Calculations on a neutral S vacancy (site 3 of 3) in Pb7S5Se2 [R-3m] (42-atom cell) with HSE06 yield a theoretical maximum gap around the Fermi energy of 0.526 eV and a theoretical highest occupied to lowest unoccupied eigenvalue gap of 0.526 eV. Calculations on Ga$_{5}$PAs$_{3}$Sb [Imm2] with r²SCAN+D3(BJ) yield an electron band mass of 0.06 m_0. With sX-LDA, we obtain for Ca$_{4}$Ta$_{4}$SO$_{13}$ [Pmma] (two widely spaced dopants) a theoretical maximum gap around the Fermi energy of 1.856 eV and a theoretical highest occupied to lowest unoccupied eigenvalue gap of 1.856 eV. Calculations on a (110) film of FeP4 (about 9 Å thick) with r2SCAN yield an ionization energy of 5.5 eV. With LDA, we obtain for the LaSeCl (1 0 0) surface [Pnma] (11.3 Å thick) (remark: doubtful: it includes the strain energy of another functional's geometry) a surface energy of 0.9 J m-2. With HSE06+D3(BJ), we obtain for a 2D sheet of VSnSe$_{4}$ [C2/m] (thickness of 2 layers) a largest on-site spin moment of 1.591 Bohr magnetons. With optB88-vdW, we obtain for I substituting for Se (site 5 of 5) in Zr$_{2}$Sn$_{3}$S$_{5}$Se$_{5}$ [P3m1] (1 out of 15) (remark: doubtful) a total spin magnetic moment of the cell of 0.392 Bohr magnetons and a largest on-site spin moment of 0.076 Bohr magnetons. Calculations on the Fe$_{8}$Ga (1 1 0) surface [I4/mmm] (17.9 Å thick) with r²SCAN+rVV10 yield a net magnetic moment μ of 2.3 μ_B/atom. Calculations on Hf substituting for Ta in TiTaW [P3m1] (1 out of 9) with MACE-MPA-0 (machine-learned potential) yield an energy of substitution of 0.5 eV. Calculations on the Ti$_{4}$CoBi$_{2}$ (1 0 1) surface [I4/mcm] (4.4 Å thick) with HSE06 (remark: doubtful) yield a theoretical smallest direct gap of 0.335 eV. With HSE03+SOC, we obtain for the Zn$_{3}$S$_{2}$Te (10-10) surface [P6$_{3}$mc] (6.8 Å thick) a theoretical energy gap of 1.3 eV. With r2SCAN, we obtain for LaPdGaN [P4/nmm] a D(E) averaged from about 0.4 eV below to about 0.4 eV above E$_{F}$ of 0.329 states/eV per atom. Calculations on a neutral S vacancy in Na2Nb2Se3S [P3m1] (32-atom cell, from the pure elements) with r²SCAN+D3(BJ)-ATM yield a formation energy E$_{f}$ of 4.7 eV. With optB88-vdW, we obtain for the MgSc$_{5}$Ir$_{4}$ (1 1 0) surface [P4/mmm] (4.4 Å thick) (remark: doubtful: it includes the strain energy of another functional's geometry) a surface energy of 1.5 J m-2. With PET-OMat-S (machine-learned potential), we obtain for the MoGaO$_{4}$ (1 1 0) surface [I4$_{1}$md] (4.6 Å thick) a surface energy of 0.9 J m-2. With r2SCAN, we obtain for the SrMnRhGe$_{2}$ (1 0 0) surface [I-4m2] (6.2 Å thick) an E$_{vac}$ − E$_{F}$ of 3.7 eV.